Calculated properties

* rhombohedral IrCuAl4(11-20) surface (#166), t_film = 8.3 Å: PET-OMAD-S (machine-learned potential) surface energy γ 1.45 J/m^2
* monoclinic PtNiCu2(010) surface (#12), t_film = 6.6 Å: DFT (PBEsol) electronic density of states near the Fermi level (within about 0.2 eV) 0.983 states/eV per atom, DOS spin polarization near E_F -29.78 %, largest atomic spin magnetic moment 0.621 μB
* monoclinic AgCu2Al3O6 (#12): MACE-MPA-0 (machine-learned potential) frequency of the lowest Γ-point optical mode (negative values denote imaginary frequencies) 78.50 cm^-1
* InGaS2 (R3m), sheet, 1 layer: rev-vdW-DF2 cleaving energy 0.27 J/m^2
* tetragonal NaAgCl2(110) surface (#123), t_film = 11.0 Å: DFT-LDA ionisation energy 5.30 eV
* Ga5Al3As8 (P3m1), neutral As-on-Al antisite (site 3 of 3), 48-atom cell, from the pure elements: r2SCAN meta-GGA formation energy 2.64 eV
* GaS, Se on the S site in a sheet, substituted fraction x = 1/18: DFT (PBE) computed widest band gap in the vicinity of the Fermi level 2.285 eV, computed E_LUMO − E_HOMO 2.285 eV
* petříčekite (CuSe2), (010) face, t_film = 12.5 Å: DFT (PBEsol) electronic density of states near the Fermi level (within about 0.2 eV) 0.521 states/eV per atom
* trigonal BaAg2S2(11-20) surface (#164), t_film = 4.3 Å: DFT (PBE) CBM depth below vacuum 2.54 eV
* L12 PtNi3 (#221), Ag on the Pt site, 25% Ag doping: DFT (PBE) electronic density of states near the Fermi level (within about 0.4 eV) 1.456 states/eV per atom, DOS spin polarization near E_F -61.15 %, net spin magnetisation per cell 9.434 μB, largest atomic spin magnetic moment 0.728 μB
* hexagonal WMoSe2S2 (#187), neutral W-on-Se antisite, 24-atom supercell, referenced to the pure elements: DFT-LDA (remark: doubtful: it includes the strain energy of another functional's geometry) formation energy 6.06 eV
* orthorhombic Ta2TiC3(001) surface (#71), t_film = 14.1 Å: DFT (PBE) E_vac − E_F 4.02 eV
* In2SeS (Pmn21), (100) surface, 8.2 Å film: DFT (PBE) surface energy γ 0.40 J/m^2
* HfNCl, Zr on the Hf site in a sheet, substituted fraction x = 1/8: HSE06 hybrid DFT computed widest band gap in the vicinity of the Fermi level 3.349 eV, computed E_LUMO − E_HOMO 3.349 eV
* hexagonal ordered Si0.5Ge0.5(10-10) surface (#186), 10.2 Å thick hydrogen-passivated film: r2SCAN meta-GGA CBM depth below vacuum 3.58 eV
* ScIn2AlO6 (R3): DFT (PBEsol) unit cell dimension a 5.275 Å, unit-cell parameter c 13.99 Å, crystallographic density D_x 5.876 g/cc, mean distance to the closest neighbouring atom 1.985 Å, average distance from In to its 6 nearest neighbors 2.200 Å